DFT results

- Mn3 P4 Ru1 Ti1 (C2/m, #12): r2SCAN+rVV10 mass per unit volume 5.71 g/cc, energy above the convex hull of competing phases 56 meV atom⁻¹, cohesive energy per atom 4.76 eV per atom, D(E$_F$) 0.39 per eV per atom
- Fe2 Ga1 Ir1 (P4/mmm, #123): r2SCAN mass per unit volume 11.79 g/cc, energy above the convex hull of competing phases 36 meV atom⁻¹, cohesive energy per atom 5.07 eV per atom, D(E$_F$) 0.48 per eV per atom
- Al2 Mg1 Se4 (Pnma, #62): r2SCAN+rVV10 mass per unit volume 4.19 g/cc, energy above the convex hull of competing phases -16 meV atom⁻¹, cohesive energy per atom 4.02 eV per atom
- Bi2 Mo1 O5 (Pca2$_1$, #29): r2SCAN+rVV10 ΔH$_f$ -1.6 eV per atom
- Cl6 Ga20 O34 Sr7 (R-3, #148): r2SCAN mass per unit volume 4.90 g/cc, energy above the convex hull of competing phases 36 meV atom⁻¹, cohesive energy per atom 4.90 eV per atom
- As3 Sr1(2 0 1) surface (C2/m, #12): r2SCAN vacuum work function 4.1 eV
- Na1 P1 Ra1 (P6$_3$/mmc, #194): r2SCAN, harmonic r2SCAN wavenumber of the lowest Γ-point optical phonon (negative when imaginary) 34 1/cm, r2SCAN frequency of the highest-lying Γ phonon before the LO-TO correction 241 1/cm, minimum r2SCAN phonon frequency at cell-doubling zone-boundary points (negative if imaginary) -24 1/cm, largest-magnitude imaginary frequency in the r2SCAN phonon spectrum (shown as negative, 0 if none) -24 1/cm, upper limit of the r2SCAN phonon spectrum 286 1/cm
- Fe13V8O32 (C2/m), (001) surface: r2SCAN vacuum work function 5.5 eV